Computed values

Within HSE06 hybrid DFT, ScRbGeBr₃Cl₃ [P1, triclinic] (remark: doubtful: it includes the strain energy of another functional's geometry) is found to have a ΔH_mix relative to RbScGeCl₆ (P312) and RbScGeBr₆ (P312) of -0.774 meV atom⁻¹.